Computed values

In7FeP8 (P-4m2), far pair
functional: GGA-PBEsol
remark: doubtful: the moment doesn't fit the electron count, so bands are partly filled on this k-mesh
net spin moment of the cell: 8.501 μB
largest spin moment on one atom: 2.956 μB

ScRhZn₄ (F4̄3m), Nb replacing Sc, site fraction 1/4
functional: mBEEF
net spin moment of the cell: 2 μB
largest spin moment on one atom: 1.139 μB

K2NaInSb2 (Cmce), neutral In vacancy, 24-atom cell
functional: r²SCAN
net spin moment of the cell: 3 μB
largest spin moment on one atom: 0.340 μB

Pb6SSe4Te (P1), neutral S-on-Pb antisite (next to 6 Se), 36-atom cell
functional: LDA
net spin moment of the cell: 1.999 μB
largest spin moment on one atom: 0.825 μB

Cu2HgSnS4 (I-42m), V substituting for Sn, 1 in 4
functional: r²SCAN
net spin moment of the cell: 1.002 μB
largest spin moment on one atom: 1.304 μB

wurtzite ZnSe (P63mc), Bi substituting for Se, 1 in 18
functional: r2SCAN+D3(BJ)
net spin moment of the cell: 1 μB
largest spin moment on one atom: 0.215 μB

CdAt₃ (C2), Te replacing At (site 1 of 4), site fraction 1/24
functional: r²SCAN
net spin moment of the cell: 1 μB
largest spin moment on one atom: 0.498 μB

zinc blende beryllium selenide (F4̄3m), Fe replacing Be, site fraction 1/27
functional: GGA-PBEsol
net spin moment of the cell: 4.001 μB
largest spin moment on one atom: 3.149 μB

zinc blende gallium mononitride (F4̄3m), neutral native N interstitial, 32-atom supercell
functional: r2SCAN+D4
net spin moment of the cell: 1 μB
largest spin moment on one atom: 0.456 μB

Sr₂SnS₃Se (Ama2), neutral interstitial H, 28-atom supercell
functional: vdW-DF2
net spin moment of the cell: 1 μB
largest spin moment on one atom: 0.202 μB

Bi₅SbS₃Te₆, neutral Bi-on-S antisite defect (site 2 of 3) in a sheet, 30-atom supercell
functional: r²SCAN
remark: doubtful: the moment doesn't fit the electron count, so bands are partly filled on this k-mesh
net spin moment of the cell: 0.611 μB
largest spin moment on one atom: 0.105 μB

Ta2O5 (Pmmn), Al substituting for Ta, 25% Al
functional: r2SCAN+rVV10
net spin moment of the cell: 2 μB
largest spin moment on one atom: 0.968 μB